## Rb4AuI2Cl [P-1]
r²SCAN results
electron effective mass m*: 0.80 m₀

## orthorhombic Rb<sub>3</sub>AgH<sub>4</sub> [Imm2, No. 44]
PBEsol results
electron effective mass m*: 0.82 m₀

## rhombohedral BiAlO<sub>3</sub>, +2% equibiaxial strain in (10-10), other strain components zero
HSE06 results
electron effective mass m*: 0.36 m₀

## tetragonal MgPbZn<sub>2</sub>Se<sub>4</sub> [I-42m, No. 121]
BEEF-vdW results
electron effective mass m*: 0.33 m₀

## orthorhombic Ga<sub>4</sub>Al<sub>3</sub>N<sub>2</sub>As<sub>5</sub> [Imm2, No. 44]
r²SCAN results
remark: doubtful: the gap is so narrow that the bands may be inverted
electron effective mass m*: 0.07 m₀

## monoclinic K<sub>3</sub>AlP<sub>2</sub> [C2/c, No. 15]
HSE06 results
electron effective mass m*: 0.33 m₀

## monoclinic Fr<sub>3</sub>CuAg<sub>2</sub>As<sub>2</sub> [C2/m, No. 12]
r²SCAN results
electron effective mass m*: 0.32 m₀

## rhombohedral CuGaSi<sub>2</sub>O<sub>6</sub> [R3, No. 146], -2% (0001) biaxial strain
TASK results
electron effective mass m*: 0.43 m₀

## rhombohedral Ca<sub>4</sub>MgTe<sub>5</sub> [R-3m, No. 166], pressure: 1.5 GPa
r²SCAN results
electron effective mass m*: 0.38 m₀

## orthorhombic LiGeN [Pnma, No. 62]
r²SCAN results
remark: doubtful
electron effective mass m*: 1.48 m₀

## monoclinic GaBr<sub>2</sub> [Cm, No. 8]
LDA results
electron effective mass m*: 0.75 m₀

## tetragonal B<sub>7</sub>NP<sub>6</sub> [I-4m2, No. 119], +3% (001) biaxial strain
r²SCAN results
electron effective mass m*: 0.34 m₀

## trigonal Mg<sub>2</sub>CdZnS<sub>4</sub> [P3m1, No. 156], +2.4% equibiaxial strain in (0001), other strain components zero
TASK results
electron effective mass m*: 0.33 m₀

## monoclinic SrWO<sub>4</sub> [P2/c, No. 13]
PBEsol results
remark: doubtful
electron effective mass m*: 2.44 m₀

## monoclinic HfTi<sub>2</sub>O<sub>6</sub> [C2/m, No. 12]
r²SCAN results
electron effective mass m*: 1.22 m₀

## monoclinic MgAgGaSe<sub>3</sub> [Cm, No. 8]
rSCAN results
electron effective mass m*: 0.14 m₀